{"compound": "cubic Dy₂O₃ (dysprosium oxide)", "space_group": "Ia3̄, cubic", "system": "Au in an interstitial position (Auᵢ)", "method": "r2SCAN", "Bader charge of the Au atom (defect charge +4) [e]": 1.06, "Bader charge of the Au atom (defect charge +3) [e]": 0.91, "Bader charge of the Au atom (defect charge +1) [e]": 0.27, "Bader charge of the Au atom (defect charge -1) [e]": -0.71}